Formula & Space group & Method & Result \\
\hline
ScCl & R-3m, no. 166 & r2SCAN+rVV10 & saturation magnetisation μ_0M_s 0.22 T; spin polarization P at the Fermi energy -75 % \\
K4CuV5O15Cl & P4, no. 75 & r2SCAN+U & saturation magnetisation μ_0M_s 0.027 T \\
CrMnFeGe & F-43m, no. 216 & r2SCAN & saturation magnetisation μ_0M_s 0.24 T; spin polarization P at the Fermi energy 89 % \\
MnPd3Pt12 & P4/mmm, no. 123 & r2SCAN & saturation magnetisation μ_0M_s 0.079 T; spin polarization P at the Fermi energy -13 % \\